Simulation summary

compound & symmetry & case & theory & remark & E$_m$(V_O) for 3D percolation (HSE06) [eV] \\
\hline
Gd3YO6 & Ia-3 & ion: O, by: vacancy, directions: 3 & a search for hops corrected in HSE06 (with a learned potential, which alone relaxed some or all structures) & here with no correction for the supercell's size & 0.88 \\
Li$_2$HfTeO$_6$ & R3, No. 146 & - & HSE06 (on a learned potential's structures, which DFT didn't relax again where its forces were small, with any size correction from that potential's own relaxations, and in HSE06's lattice) & here with no correction for the supercell's size & 1.64 \\
Zr$_3$GeO$_8$ & I$\bar{4}$2m, No. 121 & - & a search for hops corrected in HSE06 (with a learned potential, which alone relaxed some or all structures) & - & 1.33 \\
Al$_2$MoO$_6$ & P4$_2$/mnm, No. 136 & ion: O, by: vacancy, directions: 3 & a search for hops corrected in HSE06 (with a learned potential, which alone relaxed some or all structures) & - & 1.60 \\
Sc$_2$In$_4$O$_9$ & P$\bar{3}$c1, No. 165 & - & a search for hops corrected in HSE06 (with a learned potential, which alone relaxed some or all structures) & here with no correction for the supercell's size & 0.95 \\
Hf$_7$ZrO$_{16}$ & I$\bar{4}$m2, No. 119 & - & a search for hops corrected in HSE06 (with a learned potential, which alone relaxed some or all structures) & here with no correction for the supercell's size & 0.53 \\
cubic perovskite KPaO$_3$ & - & ion: O, by: vacancy, directions: 3 & a search for hops corrected in HSE06 (with a learned potential, which alone relaxed some or all structures) & - & 0.66 \\
GdAlO3 perovskite & Pnma & ion: O, by: vacancy, directions: 3 & a search for hops corrected in HSE06 (with a learned potential, which alone relaxed some or all structures) & here with no correction for the supercell's size & 0.59 \\
CaSn(BO$_3$)$_2$ & R$\bar{3}$, No. 148 & ion: O, by: vacancy, directions: 3 & HSE06 (on a learned potential's structures, which DFT didn't relax again where its forces were small, with any size correction from that potential's own relaxations, and in HSE06's lattice) & here with no correction for the supercell's size & 1.74 \\
ZrNbO$_4$ & C2/m, No. 12 & - & a search for hops corrected in HSE06 (with a learned potential, which alone relaxed some or all structures) & here with no correction for the supercell's size & 2.03 \\
HfGeO4 & I41/a & - & HSE06 (on a learned potential's structures, which DFT didn't relax again where its forces were small, with any size correction from that potential's own relaxations, and in HSE06's lattice) & - & 1.49 \\
delafossite CuFeO$_2$ & - & - & a search for hops corrected in HSE06 (with a learned potential, which alone relaxed some or all structures) & - & 2.40 \\
TiV$_2$O$_4$ & Fd$\bar{3}$m, No. 227 & ion: O, by: vacancy, directions: 3 & a search for hops corrected in HSE06 (with a learned potential, which alone relaxed some or all structures) & - & 1.84 \\
orthorhombic SrHfO$_3$ & Pnma, No. 62 & - & HSE06 (on a learned potential's structures, which DFT didn't relax again where its forces were small, with any size correction from that potential's own relaxations, and in HSE06's lattice) & here with no correction for the supercell's size & 0.68 \\
LaY$_3$O$_6$ & Ia$\bar{3}$, No. 206 & - & HSE06 (on a learned potential's structures, which DFT didn't relax again where its forces were small, with any size correction from that potential's own relaxations, and in HSE06's lattice) & here with no correction for the supercell's size & 0.71 \\
double perovskite Ba$_2$ScNbO$_6$ & - & ion: O, by: vacancy, directions: 3 & a search for hops corrected in HSE06 (with a learned potential, which alone relaxed some or all structures) & - & 1.04 \\
Zr$_2$SnO$_6$ & C2/m, No. 12 & ion: O, by: vacancy, directions: 3 & a search for hops corrected in HSE06 (with a learned potential, which alone relaxed some or all structures) & here with no correction for the supercell's size & 1.37 \\
antiferrodistortive SrTiO$_3$ & - & - & a search for hops corrected in HSE06 (with a learned potential, which alone relaxed some or all structures) & here with no correction for the supercell's size & 0.33 \\
Lu$_6$WO$_{12}$ & R$\bar{3}$, No. 148 & - & a search for hops corrected in HSE06 (with a learned potential, which alone relaxed some or all structures) & here with no correction for the supercell's size & 1.17 \\
perovskite LuCrO$_3$ & - & - & HSE06 (on a learned potential's structures, which DFT didn't relax again where its forces were small, with any size correction from that potential's own relaxations, and in HSE06's lattice) & here with no correction for the supercell's size & 1.17 \\